Simulation summary

[DFT (PBEsol)] InNa3S2 (space group #47): E_f = -0.61 eV atom⁻¹
[DFT (PBEsol)] Mg2PdZn (space group #123), +1% [001] uniaxial strain: lowest optical phonon frequency at Γ (imaginary shown as negative) = 98.00 cm-1
[MACE-MPA-0 (machine-learned potential)] PbSrRu2O6 (space group #38): lowest optical phonon frequency at Γ (imaginary shown as negative) = 45.56 cm-1
[DFT (PBE)] Zn3ScGaO6 (space group #160): directionally averaged hole effective mass (harmonic mean) = 0.903 mₑ